Crystal & System & Method & Remark & out-of-plane polar cation–anion displacement δ_z in cation plane 13 [angstrom] & out-of-plane polar cation–anion displacement δ_z in cation plane 14 [angstrom] & out-of-plane polar cation–anion displacement δ_z in cation plane 15 [angstrom] & out-of-plane polar cation–anion displacement δ_z in cation plane 16 [angstrom] & out-of-plane polar cation–anion displacement δ_z in cation plane 17 [angstrom] \\
\hline
MFM capacitor of tetragonal (P4mm) PbTiO3 (001) with its Co-terminated CoAl(001) top and bottom electrodes shorted & 17 cation planes with PbO outermost, CoAl (structure type CsCl) strained to the film's in-plane cell, sharp-interface monodomain model, planes indexed across the film from the tail to the head of P & r2SCAN+rVV10 & not checked against measurements & 0.41 & 0.31 & 0.38 & 0.34 & 0.08 \\